formula, symmetry, functional, mean interband ε2 from 800 to 2500 nm
U3Si2C2, "I4/mmm, #139", DFT (r2SCAN), 32
BaSrRh2Si2, P4mm, r2SCAN+rVV10, 20